Computed values

Compound, Space group, Case, Theory, Remark, Result
Mg at the position of one Hf atom in amorphous HfO₂ between Ru(0001) electrodes, -, "2.9 Å from the electrode's outer plane at interface 1, at a site bonded to 5 O + 3 Ru, 10.5×10¹³ per cm²", LAK, one site in one model, "electron transfer to the electrode from the defect (QTAIM/Bader), number of electrons -0.82; Bader charge on Mg 1.75 e"
a-InGaO (In:Ga = 2:1), -, "Ga atom (neighbours O at 1.80, 1.88 and 1.90 Å; H at 1.73 Å; nearest metal In at 3.21 Å; 1.73 Å from the defect) at an O vacancy holding one H (charge +1; as H on metal; the missing O was bonded to 2 In and 1 Ga; nearest metals Ga at 1.9 Å, In at 2.1 Å, In at 2.2 Å, In at 3.4 Å and In at 3.6 Å)", r²SCAN, such values missed their lab check; a learned potential made the glass, quadrupole interaction constant C_Q of the ⁷¹Ga nucleus -22.4 MHz; η_Q 0.72
an extra Ti atom in silicon-rich hydrogenated amorphous silicon nitride (SiN:H) with 13% H, -, "charge +1, mean over cells", HSE06 on r2SCAN geometries, not checked against measurements; the glass is a bond-switching model, overall barrier to travel 10 Å from the most stable position 3.04 eV
SiH2I2 adsorbed on Si-terminated CoSi2(111) precovered with 1.8 PF3 per nm², -, 1.12 nm² cell, rev-vdW-DF2, this method missed its lab check on clean surfaces, "surface binding energy of the adsorbate, E_b (negative if bound) -0.66 eV; shift in adsorption energy vs. the clean surface (positive if weaker) -0.13 eV"
the reaction CHCCCHCCHO* → CHCCCHCCO* + H* on Ir(100), -, -, harmonic transition-state theory on RPBE//rev-vdW-DF2, -, "lg(k_fwd/s⁻¹) at 200 °C 11.0; lg(k_fwd/s⁻¹) at 300 °C 11.5; lg(k_fwd/s⁻¹) at 400 °C 11.8; log10(k_rev/s⁻¹) at 300 °C, per site at unit coverages 6.5"
cubic diamond (carbon), -, "substitutional oxygen, net spin 1 μB at charge -1 and 0 μB at charge -2", DD-r2SCAN, such values missed their lab check, "Franck–Condon relaxation energy in charge state -1 after a vertical transition from charge state -2 0.15 eV; dimensionless Huang–Rhys coupling constant S for the defect relaxing in charge state -1 from its charge -2 geometry 2.2; effective phonon energy at charge -1, -1/-2 configuration coordinate 67 meV; Franck–Condon relaxation energy in charge state -2 after a vertical transition from charge state -1 0.18 eV; dimensionless Huang–Rhys coupling constant S for the defect relaxing in charge state -2 from its charge -1 geometry 2.7; effective phonon energy at charge -2, -1/-2 configuration coordinate 68 meV"
non-crystalline In–Ga–Zn oxide with [In]:[Ga]:[Zn] = 5:1:6, -, "O atom (bonded to 2 In and 1 Zn at 1.94 to 2.11 Å), defect-free, quenched sample 6", HSE06 on r2SCAN geometries, such values missed their lab check; a learned potential made the glass, nuclear quadrupole coupling constant C_Q of ¹⁷O 4.41 MHz
clean Si(001)-(2×1) apart from the reaction site, -, "reaction SiHCl2* → SiCl2* + H* (decomposition of an adsorbed fragment; the group's H moves to a surface Si atom that is three or more bonds from its site, and its Si atom bonds to a surface Si atom that is bonded to its site) at neighbouring atoms of two dimers in one row (Si-SiHCl2 and Si-H), 2.36 nm² cell", r2SCAN+rVV10, the reference surface isn't in its lowest form; the reference surface relaxed to a lower form, d(H–Si) at the TS (bond formed) 1.85 Å; TS distance between the two Si atoms that become bonded 2.60 Å; TS bond length of the Si–H bond that is cleaved 1.80 Å; lower bound on the imaginary frequency of the transition state 623 cm^-1
aluminum arsenide (AlAs), F4̄3m, "recoil event initiated on the arsenic sublattice, bonded to 4 Al, 144-atom cell at 0 K, kicked along [-0.2 -1 -0.57], 29° from pointing at a bonded neighbour, on a line that passes 1.2 Å from the Al atom 2.1 Å ahead, one trajectory after a recoil of 29.7 eV", r2SCAN molecular dynamics, -, "PE at 59.87 fs, referenced to the perfect lattice 15.55 eV; PE at 88.84 fs, referenced to the perfect lattice 19.44 eV; PE at 135.83 fs, referenced to the perfect lattice 23.29 eV; PE at 201.09 fs, referenced to the perfect lattice 21.94 eV; PE at 303.67 fs, referenced to the perfect lattice 19.85 eV; PE at 452.09 fs, referenced to the perfect lattice 18.01 eV"
β-silicon nitride, -, "silicon–aluminum complex (Si_N–Al_Si), on the N site with 3 Si neighbours at a mean 1.74 Å, net spin 0 μB at charge 0 and 1 μB at charge -1, in a metastable form at charge 0", HISS, a lower electronic state was found; one charge is never the lowest (negative U); the pair isn't bound at some charges; such values missed their lab check, Franck–Condon relaxation energy in charge state 0 after a vertical transition from charge state -1 1.33 eV; Franck–Condon relaxation energy in charge state -1 after a vertical transition from charge state 0 1.43 eV
cubic ZnS (F-43m) with In on 1.56% of the Zn sites (4.0×10²⁰ cm⁻³), -, "periodic array of neutral dopants, at the undoped r2SCAN lattice, no spin-orbit coupling", r²SCAN, not checked against measurements; its carriers are neither clearly free nor bound, supercell magnetic moment per dopant atom 0.93 μ_B; site-projected magnetic moment of In 0.30 μ_B; contribution of In's neighbours to the magnetic moment 0.36 μ_B
Co at the coincidence interface of Cu(111) with two sheets of 2H-MoS2, -, "one solute atom per 1.04 nm², matched at 19:12 surface cells, rotated by 6.6°, MoS2 strained by -0.2% and -0.2%", rev-vdW-DF2, "not checked against measurements; an idealized interface, with no sites tried inside the MoS2", "segregation energy at the most stable site, relative to a substitutional site in bulk Cu (negative = favorable segregation) -0.32 eV"
monoclinic ZrO2, P21/c, "N on O's site next to Ti on Zr's site, in its lowest form at each charge", r²SCAN, not checked against measurements, "(2+/3+) thermodynamic transition level above the valence band edge 1.01 eV; pressure coefficient of ε(+3/+2) − E_V -9 meV/GPa; d(E_C − E_T)/dp, +3/+2 level 10 meV/GPa"
reaction Mo((CH₃)₃CN)2(N(CH₃)₂)2* → Mo(CH₃C(CH₂)(CH₃)N)((CH₃)₃CN)(N(CH₃)₂)2* + H* on Mo(321) precovered with 7.8 O per nm², -, 1.67 nm² cell, harmonic transition-state theory on optB88-vdW//rev-vdW-DF2, "the same calculation in rev-vdW-DF2 missed its lab check on clean surfaces' barriers; the layer rearranges into a higher form than its reference, and a lower one may exist; may be too fast, as any rise to the separated fragments isn't counted", decadic logarithm of the reactive sticking coefficient at 300 °C in the absence of blocking by the layer 0.0
Be, P63/mmc, "in shear on (10-10) along [-12-10], other stresses relaxed", r²SCAN, -, min. Be-Be distance at max. stress (neighbors defined at zero strain) 2.18 Å; max. Be-Be interatomic distance at max. stress (zero-strain neighbor list) 2.46 Å
one F atom replacing one O atom in a-InGaZnO₄ cooled at a rate of 270 K ps⁻¹, -, "at an O site originally bonded to Zn at 1.87 Å, Zn at 1.98 Å, In at 2.08 Å, In at 2.22 Å", DD-PBE0, a learned potential made the glass; not checked against measurements; one site in one model; one of its charges may have a lower form; includes a lasting rearrangement of the glass, (1-/1+) thermodynamic transition level below the conduction band edge -0.60 eV
H₂O₂-mediated Ge–O bond scission in the GeO₂ model cluster Ge(OGeH₃)₂(OH)-OGeH₃ in water without cleavage of the etchant's O–O bond, -, "3 further explicit waters, etchant at 1 mol/L, associative path", r2SCAN-D4/SMD//B3LYP-D4, this method missed its lab check, "free energy of the pre-reaction complex with respect to the isolated reactants at 25 °C 10.9 kJ/mol; free energy of intermediate 1 (adduct) at 25 °C with respect to the separated reactants 42.5 kJ/mol; free energy of intermediate 2 (an adduct) with respect to the isolated reactants at 25 °C 31.2 kJ/mol; G_rel of the 3rd TS (Ge-O bond-breaking step, T = 25 °C, zero at isolated reactants) 43.8 kJ/mol; free energy of the product complex with respect to the isolated reactants at 25 °C 29.7 kJ/mol"
Ru(acac)2(CO)2 adsorbed on Ru(0001) precovered with 5.0 CH3 per nm², -, "1.59 nm² cell, acac: acetylacetonate", rev-vdW-DF2, -, longest ruthenium-carbon bond length in the adsorbate 2.15 Å
"fluorinated monoclinic ZrO2(-111), with 18.0 F per nm²", -, "reaction ZrI* + F* + HI(g) → ZrI2* + HF(g) at a top Zr atom (originally bonded to 6 F; already out on the surface, 6.4 Å from its lattice site), in a rebuilt form of the surface, 1.33 nm² cell", HSE06-D3(BJ)//r2SCAN+rVV10, "not checked against measurements; a state may be metastable; the surface has many rebuilt forms, and lower ones may exist; the surface is metastable, as it has a lower form", ΔE_uptake of the ligand 0.20 eV
3C-silicon carbide, F4̄3m, "vacancy–nitrogen complex (V_Si–N_C), 3C polytype, charge -1, spin 1, about C3v symmetry, nucleus: Si with 4 C at 1.83 to 1.91 Å, 1.83 Å from the atom with the most spin, mean of 6 alike", HSE, the isotropic part lacks core polarization, ²⁹Si principal hyperfine coupling constant (smallest in magnitude) 10.3 MHz; ²⁹Si principal hyperfine coupling constant (intermediate in magnitude) 11.2 MHz; largest-magnitude principal value of the ²⁹Si hyperfine tensor 12.0 MHz
"IrO₂/o-Hf₀.₅Zr₀.₅O₂/IrO₂ stack in short circuit ((001)-oriented Pca2_1 film, O-terminated (100) electrodes)", -, "8 cation planes thick, ordered alloy, rutile IrO2 strained to fit the film, abrupt single-domain model, polarization counted from cubic fluorite, with 1/2 O added for each outermost cation at its top interface, polarized toward the top interface", TASK on r2SCAN+rVV10 geometries, the same calculation in HSE06 missed its lab check; an electrode reconstructed, n-type SBH (polarization away from the interface) 4.35 eV; electron barrier height for polarization directed toward the interface 5.12 eV; Φ_p (P pointing away from the interface) 1.04 eV; Schottky barrier for holes Φ_Bp (P toward the contact) 0.26 eV
"freestanding HfO₂ membrane with (011) faces and 8 cation layers, derived from the polar oIII polymorph (Pca2_1)", -, "polar axis c, with 1 × (O replaced by 2 Cl) on each face per 37 Å² cell", LDA on r2SCAN+rVV10 geometries, not checked against measurements; includes the effect of the field from its faces' net charge; the bare film is only metastable; it may have no barrier to the lower form; only metastable, "energy of the exchange reaction between the bare film and HCl, evolving H₂O, per O replaced by 2 Cl (negative if exothermic) -2.459 eV"
Al₂SiO₅ in non-crystalline form, -, "reaction Al-O + HCl → Al-Cl + H-O of one molecule with one Al-O bond, at one 1.81 Å bond picked as typical, with the attacked Al bonded to 4 O, and the leaving O to 1 Si and 2 Al at angles of 112° and 122° to the bond", r2SCAN on r2SCAN+rVV10 geometries, not checked against measurements; a learned potential made the glass; other bonds change too; the search is unsure in glasses with a metal, energy of the unreacted molecule adjacent to the bond vs. the isolated molecule and guest-free glass 0.18 eV
outward diffusion of hydrogen at the ε-TaN(101̄1) surface with N termination, -, "1.2 H atoms/nm², from its most stable site up to 2.15 Å deep to that on the surface", r2SCAN+rVV10 on rescaled rev-vdW-DF2 geometries, not checked against measurements, overall barrier height excluding zero-point energy 0.04 eV
"SiH₂I at Ni-terminated Ni₂Si(100) (δ phase, b < a < c axis convention) precovered by 5.7 CO per nm²", -, 1.05 nm² cell, r2SCAN+rVV10//rev-vdW-DF2, "the same calculation in rev-vdW-DF2 missed its lab check on clean surfaces; the layer rearranges into a higher form than its reference, and a lower one may exist", "reaction energy to form it from the gases SiH₄, HI and H₂ -2.46 eV"
tetragonal barium titanate, P4mm, titanium-site beryllium, DD-RSH-CAM, the perfect host is probably unstable at 0 K; this charge state isn't settled, nearest-neighbor Be-O distance (charge state +2) 1.61 Å; off-centre displacement of the Be atom at charge +2 0.99 Å; nearest-neighbor Be-O distance (charge state +1) 1.63 Å; off-centre displacement of the Be atom at charge +1 0.82 Å; nearest-neighbor Be-O distance (charge state -2) 1.56 Å; off-centre displacement of the Be atom at charge -2 0.89 Å
the reaction Co(tmeda)Cl2* + BH2* → Co(tmeda)Cl* + BH2Cl* on Co(0001), -, tmeda: tetramethylethylenediamine, harmonic transition-state theory on rev-vdW-DF2, "this method missed its lab check on barriers; a pose with a barely broken bond is lower; the barrier may be far too high, as the path may not begin at the reactant's lowest pose; the path's real top is probably higher; only an estimate, as no saddle converged; further bonds break past the saddle", "log10(k_rev/s⁻¹) at 300 °C, per site at unit coverages 0.7"
ligand exchange [WO(OH)₃(H₂O)₂] + C₃H₄O₄ → [WO(C₃H₂O₄)(OH)(H₂O)₂] + 2 H₂O in water, -, "ligand, in any protonation state: malonate", ωB97M-V/C-PCM//B3LYP-D4 with no outer waters, "not checked against measurements, and ωB97M-V/SMD's mean absolute error on binding constants is 9.3 log units", log K at 25 °C 5.6
zinc-blende Si₀.₅Ge₀.₅, -, "silicon-site manganese, an ordered alloy, charge +1, spin 1, about Td symmetry, nucleus: Si with 4 Ge at 2.40 Å, 5.55 Å from the atom with the most spin, mean of 6 alike", HSE, may be spin-contaminated; the isotropic part lacks core polarization, isotropic hyperfine interaction with the ²⁹Si nucleus -0.66 MHz; ²⁹Si anisotropic hyperfine parameter b (with A∥ = a + 2b) -0.25 MHz
α-cristobalite SiO₂(101) slab bearing 4.9 single silanols (≡Si-OH) per square nanometer of surface, -, "band of the bend of OH bonded to Si (mixed with the Si-O stretch of OH bonded to Si; the 4th highest in wavenumber of 4 such; one mode per cell) at the reacting site after the step O-Ru(C5H5)* + HCOOH → O-Ru(O2CH)* + CpH (earlier: RuCp2 binds at O-H and loses Cp as CpH), 1.6 nm² cell", r2SCAN+rVV10, such values missed their lab check in r2SCAN+rVV10; the product may have lower forms, vibrational frequency in the harmonic approximation 873 cm^-1
pristine bixbyite-type In₂O₃(111), -, "Cl atom (in Cl3Ti; bonded to Ti; one of 2 alike) of reacted TiCl4 (split into Cl3Ti (on In and O) and Cl (on In)), coverage 0.56 per nm²", r2SCAN+rVV10, other products may be lower, Cl–Ti bond length 2.27 Å; height relative to the topmost heavy atom of the surface before adsorption 2.2 Å
Si on Hf's site near the interface of monoclinic HfO2(001) on amorphous SiO2, -, "1.3 Å into the monoclinic HfO2 from interface 1, at a site bonded to 7 O", HSE, one site in one model; involves a charge at which the stack's own anions bond to each other; this method missed its lab check, "+2/0 transition energy with respect to the valence-band top of monoclinic HfO₂ 1.21 eV; thermodynamic transition level (+2/0) below the monoclinic HfO₂ CBM 4.47 eV; defect level (+2/0) above E_V of a-SiO₂ 1.76 eV; E_c − E(+2/0), amorphous SiO₂ 5.71 eV"